- amorphous In-Ga oxide (In:Ga = 1:5), O atom (bonded to 3 Ga; 2.51 Å from the defect) at an O vacancy holding one H (charge -1; as H on metal; the missing O was bonded to 1 In and 2 Ga; nearest metals Ga at 1.6 Å, In at 1.7 Å, Ga at 2.2 Å, Ga at 3.3 Å and In at 3.4 Å): HSE06 on r2SCAN geometries (remark: such values missed their lab check; a learned potential made the glass; metals trap two of the electrons, and in HSE06 such forms are almost never as stable as charge +1; includes a lasting rearrangement of the glass) nuclear quadrupole coupling constant C_Q of ¹⁷O 4.25 MHz
- amorphous Ga-Zn oxide (Ga:Zn = 1:1), O atom (bonded to 2 Ga and 1 Zn; 3.10 Å from the defect) at an O vacancy (charge +2; the missing O was bonded to 2 Ga and 1 Zn; nearest metals Ga at 2.7 Å, Ga at 3.2 Å, Ga at 3.3 Å, Zn at 3.4 Å and Ga at 3.5 Å): LAK on r2SCAN geometries (remark: such values missed their lab check; a learned potential made the glass; includes a lasting rearrangement of the glass) nuclear quadrupole coupling constant C_Q of ¹⁷O 5.19 MHz
- amorphous In-Ga-Zn oxide (In:Ga:Zn = 1:3:2), O atom (bonded to 1 In, 1 Ga and 2 Zn; 3.05 Å from the defect) at an O vacancy (charge +2; the missing O was bonded to 1 In, 1 Ga and 2 Zn; nearest metals Ga at 2.0 Å, Zn at 2.1 Å, Zn at 2.5 Å, In at 2.7 Å and Ga at 3.5 Å): r²SCAN (remark: such values missed their lab check; a learned potential made the glass; includes a lasting rearrangement of the glass; the sign means little, as η is near 1) nuclear quadrupole coupling constant C_Q of ¹⁷O 2.56 MHz, quadrupolar asymmetry parameter η<sub>Q</sub> 0.99
- amorphous In-Ga-O with In:Ga = 2:1, O atom (bonded to 2 In and 2 Ga; 2.85 Å from the defect) at an O vacancy holding two H (charge +2; as one H on metal and a hydroxyl; the missing O was bonded to 2 In and 2 Ga; nearest metals Ga at 1.9 Å, In at 2.2 Å, In at 2.3 Å, Ga at 3.3 Å and Ga at 3.5 Å): r²SCAN (remark: such values missed their lab check; a learned potential made the glass) nuclear quadrupole coupling constant C_Q of ¹⁷O -2.24 MHz, quadrupolar asymmetry parameter η<sub>Q</sub> 0.86